Computed values

## Sr4CrRe2O12 (space group R-3m)
r²SCAN+U results
nearest neighbours (Re–O): 1.83 Å
nearest neighbours (Cr–O): 1.97 Å
nearest neighbours (Sr–O): 2.63 Å